First-principles data

| Crystal | Case | Theory | Remark | C-C distance in the transition state (breaking bond) [Å] | Magnitude of the transition state's imaginary frequency (rigid slab) [cm-1] | Net Bader charge on the adsorbate in the transition state [e] | Zero-point correction to the forward barrier [eV] |
|---|---|---|---|---|---|---|---|
| CH₂C(C)C(CH₂)O* dissociation into CH₂CO* and CH₂CC* on Ru(10-11) | - | rev-vdW-DF2 | - | 1.92 | 424 | -1.24 | -0.06 |
| elementary step CH₂C* → CH₂* + C* on NbSi₂(10-12) with Si termination | - | rev-vdW-DF2 | - | 2.27 | 115 | -2.36 | -0.07 |
| the reaction chain-C6* → CCCC* + C2* on Ir(211) | chain-C6: a chain of bare carbon atoms | rev-vdW-DF2 | - | 1.93 | 440 | -1.23 | -0.06 |
| CH₃CH* dissociation into CH₃* and CH* on Rh(211) | - | rev-vdW-DF2 | - | 1.93 | 401 | -0.27 | -0.09 |
| C₂H₅(ads) → CH₃(ads) + CH₂(ads) on TaSi₂(10-12) with Si termination | - | rev-vdW-DF2 | - | 2.10 | 539 | -0.78 | -0.08 |
| reaction C2H4* → 2 CH2* on Mo/Si-terminated tetragonal MoSi2(110) | - | rev-vdW-DF2 | - | 2.26 | 305 | -1.33 | -0.08 |
| CH₃CCHC(CH₃)O* → CH₃C(CH)O* + CH₃C* on Al/Co-terminated CoAl(110) | - | rev-vdW-DF2 | - | 1.86 | 341 | -1.50 | -0.03 |
| reaction C2* → 2 C* on Si-terminated PtSi(011) (axes b < a < c) | - | rev-vdW-DF2 | the surface itself rearranges | 2.06 | 211 | -2.89 | -0.06 |
| CHCHCCHCHC* dissociation into CCHCHC* and C₂H₂* on W(110) | - | rev-vdW-DF2 | - | 1.84 | 280 | -2.86 | -0.03 |
| surface reaction CHC(ads) → CH(ads) + C(ads) on oxygen-covered Mo(110) (6.2 O atoms/nm²) | supercell area of 1.12 nm² | rev-vdW-DF2 | - | 1.91 | 400 | -1.66 | -0.08 |
| CH₃C(CH₂)N* dissociation into CH₃CN* and CH₂* on Cu(111) | - | rev-vdW-DF2 | - | 2.40 | 112 | -0.84 | -0.13 |
| CH₂C(CH₂)N(ads) → CH₂CN(ads) + CH₂(ads) on CoSi₂(111) with Si termination | - | rev-vdW-DF2 | - | 2.25 | 386 | -2.10 | -0.12 |
| CH₂CHC* → CH₂* + CHC* on Co/Si-terminated CoSi(100) | - | rev-vdW-DF2 | - | 2.14 | 254 | -2.26 | -0.11 |
| CH₂CO* → CH₂* + CO* on Ni-terminated δ-Ni₂Si(100) (lattice parameters b < a < c) | - | rev-vdW-DF2 | - | 1.72 | 229 | -0.69 | -0.02 |
| elementary step CCC* → C2* + C* on Al₃Ta(110) with Al termination | - | rev-vdW-DF2 | the surface itself rearranges | 2.02 | 412 | -4.37 | -0.09 |
| CH₃CH* dissociation into CH₃* and CH* on Ni(111) | - | rev-vdW-DF2 | - | 1.99 | 384 | -0.39 | -0.04 |